crystal, case, theory, remark, decadic logarithm of the unimolecular rate constant in s⁻¹ for barrier crossing at 100 °C, decadic logarithm of the unimolecular rate constant in s⁻¹ for barrier crossing at 200 °C, decadic logarithm of the unimolecular rate constant in s⁻¹ for barrier crossing at 300 °C, decadic logarithm of the unimolecular rate constant in s⁻¹ for barrier crossing at 400 °C
a-SiO2 (4.1 OH/nm²), "reaction O-H* + O-In(OH)2* → (O)2In(OH)* + H2O (condensation; following O-H* + InMe3 → O-InMe2* + CH4 and then O-InMe2* + H2O → O-InMe(OH)* + CH4 and then O-InMe(OH)* + H2O → O-In(OH)2* + CH4; the grafted In is bonded to one O and one OH of the surface), periodic cell with a 1.45 nm² cross section", transition-state theory on RPBE//r2SCAN+rVV10, not checked against measurements; one patch of a glass that a learned potential made; the products lie above the transition state, 11.8, 12.0, 12.1, 12.2